r2SCAN run on LaMgCo [Cmcm] finished: Néel temperature = 456 K, energy span of the magnon dispersion = 1530 meV, maximum magnon velocity = 94 km s⁻¹
r²SCAN+rVV10 shifted to the HSE06 gap run on RbAg2CeCl8 [P-1] finished: long-wavelength index of refraction = 3.74
r²SCAN+SOC run on La₃MnNi₈ [R3m, #160] finished: orbital moment per Mn atom (M ∥ c) = 0.008 μ_B, orbital moment of Mn for a-axis magnetisation = 0.009 μ_B
r2SCAN run on Mg₈PtAg₂ [C2/m, #12] finished: principal EFG component Vzz at the Pt site = -5.96 ×10²¹ V/m², (Vxx − Vyy)/Vzz at the Pt site = 0.85
r2SCAN run on DyAuAl [Pnma, #62] finished: principal EFG component Vzz at the Au site = 10.7 ×10²¹ V/m², (Vxx − Vyy)/Vzz at the Au site = 0.82, modulus of the gold nuclear quadrupole coupling e²Qq/h = 141 MHz, highest nuclear quadrupole resonance frequency of gold = 78.1 MHz
HSE06 run on β-gallium oxide [C2/m, #12], Ge on the Ga site complexed with a vacancy on the O sublattice (GeGa–VO) finished: association energy (energy released on pairing) for Ge_Ga¹⁺ + V_O⁰ -> (Ge_Ga-V_O)¹⁺ = 0.42 eV
r²SCAN+rVV10 run on RbNaPdAs [P21/m] finished: magnetic moment = 0.00 μB per atom
HSE06 run on LiAgRhCl₆ [P3̄1c, #163] finished: largest absolute integrated magnetization in any Rh atomic sphere = 0.56 μ_B
r2SCAN run on La2IrPt [P-3m1], 193Ir Mössbauer spectrum finished: Ir quadrupole splitting = -6.18 mm/s, principal EFG component Vzz at the Ir site = -40.1 ×10²¹ V/m², (Vxx − Vyy)/Vzz at the Ir site = 0.00
HSE06+SOC run on In₄Sb₂S₉ [P3̄c1, #165], n-type conduction finished: Seebeck coefficient (1e+18 cm⁻³ doping, 900 K) = -706 uV/K, Seebeck coefficient (1e+19 cm⁻³ doping, 900 K) = -510 uV/K, Seebeck coefficient (1e+20 cm⁻³ doping, 900 K) = -313 uV/K, Seebeck coefficient (1e+21 cm⁻³ doping, 900 K) = -126 uV/K
r²SCAN+rVV10 run on MgF₂(100)/cubic C(110) interface finished: ideal work of separation = 0.23 J/m^2, interface dipole = 0.13 eV
r2SCAN run on SrCaPt2 [P-6m2] finished: principal EFG component Vzz at the Pt site = -37.9 ×10²¹ V/m², (Vxx − Vyy)/Vzz at the Pt site = 0.00
r2SCAN run on La3RhPdPtSn3 [P-6] finished: principal EFG component Vzz at the Pt site = 45.4 ×10²¹ V/m², (Vxx − Vyy)/Vzz at the Pt site = 0.00
r2SCAN run on CaAu₂Ge₂ [I4/mmm, #139], 197Au Mössbauer effect finished: Au quadrupole splitting = -0.40 mm/s, principal EFG component Vzz at the Au site = -3.76 ×10²¹ V/m², (Vxx − Vyy)/Vzz at the Au site = 0.00
r²SCAN+rVV10 shifted to the HSE06 gap run on Cs₂Te₃ [Cmc2₁, #36] finished: direct contribution to the absorption coefficient at 589 nm = 21 per μm
r²SCAN with HSE06 band edges run on SrTiN₂ [P4/nmm, #129], Cr on the Ti site (CrTi), in the growth that favours it most (remark: further charges may be stable) finished: defect formation energy at mid-gap = 0.13 eV
r²SCAN+SOC run on Zn₂GaCr₃Se₈ [R3̄m, #166] finished: magnetocrystalline anisotropy K = -0.097 MJ/m³, magnetic anisotropy ΔE = -0.060 meV per magnetic atom
r²SCAN+SOC run on Fe2Rh2Pt5 [Fmmm] finished: orbital moment per Fe atom (M ∥ c) = 0.065 μ_B, orbital moment per Rh atom (M ∥ c) = 0.034 μ_B, orbital moment μL of Fe for b-axis magnetisation = 0.071 μ_B, orbital moment μL of Rh for b-axis magnetisation = 0.026 μ_B
r²SCAN with HSE06 band edges run on BiTa7O19 [P-6c2], W on Ta's site, site 2c at 1/3 2/3 0, in the growth that favours it most finished: defect formation energy at the valence band maximum (q = +1) = -2.66 eV, defect formation energy at the valence band maximum (q = 0) = 0.81 eV, defect formation energy at the valence band maximum (q = -1) = 4.58 eV, defect formation energy at the valence band maximum (q = -2) = 8.61 eV
r2SCAN run on V2RhAl2 [I4/mmm] finished: ΔE_hull = 54 meV/atom
r2SCAN run on Ni₈Ir₂Zn [C2/m, #12] finished: principal EFG component Vzz at the Ir site = 2.66 ×10²¹ V/m², (Vxx − Vyy)/Vzz at the Ir site = 0.72, modulus of the iridium nuclear quadrupole coupling e²Qq/h = 52.5 MHz, highest nuclear quadrupole resonance frequency of iridium = 28.4 MHz
r2SCAN run on V₂Co₂Ir₂ZnAl [P4̄m2, #115] finished: modulus of the iridium nuclear quadrupole coupling e²Qq/h = 44.3 MHz, highest nuclear quadrupole resonance frequency of iridium = 22.2 MHz
r2SCAN run on SrRhIrB₂ [I4̄m2, #119] finished: principal EFG component Vzz at the Ir site = 32.3 ×10²¹ V/m², (Vxx − Vyy)/Vzz at the Ir site = 0.00, modulus of the iridium nuclear quadrupole coupling e²Qq/h = 637 MHz, highest nuclear quadrupole resonance frequency of iridium = 319 MHz
r²SCAN+rVV10 and r²SCAN run on YBiSe₃ [R3m, #160] finished: h⁺ polaron eff. mass = 1.5 m0